Simulation summary

Compound	Symmetry	Method	Electron effective mass [electron masses]
Al4InNPAs3	Cm, no. 8	TASK	0.24